| Compound | Case | Theory | Remark | Result |
|---|---|---|---|---|
| the reaction HF* → F* + H* on W(110) | - | harmonic transition-state theory on rev-vdW-DF2 | this method missed its lab check on barriers | log10 kf(200 °C) in s⁻¹ 12.3; log10 kf(300 °C) in s⁻¹ 12.2; log10 kf(400 °C) in s⁻¹ 12.2; log10 of the reverse rate constant in s⁻¹ at 300 °C, per site at unit coverages -1.1; log10 of the reactive sticking coefficient at 300 °C -0.1 |
| interstitial hydrogen in amorphous indium tungsten oxide (In:W = 5:1) | charge -1, hydroxyl O bonded to In at 2.15, 2.22 and 2.25 Å, next O at 2.06 Å from H | DFT (r2SCAN) | a learned potential made the glass; this method's wavenumbers just missed their lab check | O-H stretching mode frequency (harmonic) 3582 cm⁻¹; O-H bond length 0.975 Å; QB(H) 0.61 e |
| monoclinic P21/c Hf0.5Zr0.5O2 with 6.25% cation-site Ba doping and 3.12% of O sites vacant for charge compensation | σ = 0, single SQS configuration, Hf15Zr15Ba2O62 | r²SCAN+rVV10 | - | effective coordination number (ECN) of Ba 5.8; average bond distance of Ba to its bonded neighbors 2.569 Å; effective coordination number (ECN) of Hf 6.6; average bond distance of Hf to its bonded neighbors 2.123 Å; effective coordination number (ECN) of Zr 6.5; average bond distance of Zr to its bonded neighbors 2.136 Å |
| individual Cu atom on the (100) surface of Ni | - | RPBE | - | d_min(adatom–Ni) at the lowest-energy adsorption site 2.45 Å; Δz from the clean surface's topmost atom, at the most stable binding site 1.67 Å; net atomic charge from Bader analysis at the most stable site 0.01 e; magnitude of the adatom's Hirshfeld magnetic moment (spin only) at the lowest-energy site 0.02 Bohr magnetons |